Within r2SCAN, AgNa₂BiBr₆ (R3, #146) (on the lattice of KNa2BiBr6) (remark: without LO-TO splitting) is found to have a highest Γ-point phonon frequency of 146 1/cm.

RuAl₂ (I4/mmm, #139) (-0.75% uniaxial strain along [110]) was studied in PBEsol (remark: without LO-TO splitting), where its highest Γ-point phonon frequency equals 450 1/cm.

Within PBEsol, ordered Ba₀.₅Ca₀.₅ZnAl (P-3m1, #164) (remark: without LO-TO splitting) is found to have a highest Γ-point phonon frequency of 273 1/cm.

YTaAl (P4/nmm, #129) was studied in PBEsol (remark: without LO-TO splitting), where its highest Γ-point phonon frequency equals 300 1/cm.

ilmenite-type ZnTiO3 (R-3) was studied in PBEsol (remark: without LO-TO splitting), where its highest Γ-point phonon frequency equals 686 1/cm.

ordered Rb₂Se₀.₅Te₀.₅ (R-3m, #166) (-1.2% biaxial strain in the (11-20) plane) was studied in PBEsol (remark: without LO-TO splitting), where its highest Γ-point phonon frequency equals 107 1/cm.

Cr₆PdPtN₂ (Fm-3m, #225) (+2.25% shear strain between [001] and [110]) was studied in r2SCAN (remark: doubtful: the cells may be in different spin or electronic states, so their differences needn't come from the stated change; without LO-TO splitting), where its highest Γ-point phonon frequency equals 706 1/cm.

Within PBEsol, Ti₂Hf₃CN₄ (P-6m2, #187) (remark: without LO-TO splitting) is found to have a highest Γ-point phonon frequency of 631 1/cm.